Calculated properties

- NiAs-type nickel selenide(10-10) surface, 6.3 Å film: DFT-r2SCAN (remark: doubtful) density of states within about 0.2 eV of the Fermi level 0.617 states/eV per atom